[r2SCAN+rVV10 shifted to the HSE06 gap] CuTaF6 in C2/m: direct optical absorption onset E_onset at 1 μm⁻¹ = 3.36 eV, calculated absorption onset relative to the band gap = 0.05 eV, direct optical absorption onset E_onset at 10 μm⁻¹ = 3.59 eV, absorption coefficient at 589 nm from direct transitions = 0.00 per μm, ideal solar conversion efficiency of a 0.5 micron thick PV cell without phonon-assisted absorption = 1.9 %
[r2SCAN+U+rVV10 shifted to the HSE06 gap] CsYCoCl6 in C2: direct optical absorption onset E_onset at 1 μm⁻¹ = 4.71 eV, calculated absorption onset relative to the band gap = 0.12 eV, direct optical absorption onset E_onset at 10 μm⁻¹ = 5.84 eV, absorption coefficient at 589 nm from direct transitions = 0.00 per μm, ideal solar conversion efficiency of a 0.5 micron thick PV cell without phonon-assisted absorption = 0.0 %